DFT results

BP (F-43m) with a substitutional carbon concentration of 2.7×10²¹ cm⁻³ (6.25% of the phosphorus sublattice), ordered doping, neutral -43m-symmetry centers, lattice parameters constrained to those of the undoped r2SCAN crystal
functional: r²SCAN
remark: not checked against measurements
mean nearest-neighbour distance of carbon: 1.722 Å
off-centre displacement of carbon: 0.00 Å
mean NN distance d_NN of the replaced atom (undoped host): 1.964 Å